Simulation summary

r²SCAN+rVV10 predicts that an inhibitor layer of butyl(dimethylamino)dimethylsilane (bound by SiMe2(nBu)(NMe2) + H* → SiC6H15* + C2H7N) on a-Al2O3 with an OH site density of 7.2 sites/nm² (1.11 nm² cell, 0.9 molecules per nm²) (remark: one patch of a glass that a learned potential made; the slab has a lower form) has a mean length of the Si-O bonds to the surface of 1.62 Å, a mean Bader charge of a molecule's largest adsorbed fragment of 0.83 e and a change in the cell's dipole moment from the uninhibited surface (positive if its positive end points outward) of -0.03 e Å.
r²SCAN+rVV10 gives an inhibitor layer of bis(dimethylamino)dimethylsilane (bound by SiMe2(NMe2)2 + H* → SiC4H12N* + C2H7N) on a-HfO2 with an OH site density of 6.7 sites/nm² (1.19 nm² cell, 0.8 molecules per nm²) (remark: one patch of a glass that a learned potential made; sensitive to the site) a mean length of the Si-O bonds to the surface of 1.62 Å, a mean Bader charge of a molecule's largest adsorbed fragment of 0.89 e and a change in the cell's dipole moment from the uninhibited surface (positive if its positive end points outward) of 0.16 e Å.
r²SCAN+rVV10 predicts that a full inhibitor layer of trichloro(propyl)silane (bound by Si(nPr)Cl3 + H* → SiC3H7Cl2* + HCl) on amorphous SiO2 with a methylated surface, used as a model of SiOCH, having 2.8 Si-CH3 and 1.4 OH per square nanometer (1.45 nm² cell, 0.7 molecules per nm²) (remark: another form might fill its gaps; one patch of a glass that a learned potential made; the slab may have a lower form; this layer may not form) has a mean length of the Si-O bonds to the surface of 1.61 Å, a mean Bader charge of a molecule's largest adsorbed fragment of 0.85 e and a change in the cell's dipole moment from the uninhibited surface (positive if its positive end points outward) of -0.23 e Å.